Computed values

DFT-r2SCAN gives WMoRhCu [Pmmm, #47] a DOS within ~0.2 eV of E_F of 0.889 states/eV per atom, a ⟨v_F⟩ of 3.768 10⁵ m/s, a ħω_p (directional average) of 5.968 eV and a mean ρ_0 × λ over crystal directions of 6.922 10⁻¹⁶ Ω m².
DFT-r2SCAN predicts that Ag₂CdGeSeTe₃ [Cm, #8] (uniaxial [100] strain of -1%) has a minimum optical phonon frequency ω_min at the Γ point (imaginary modes negative) of 27.43 1/cm.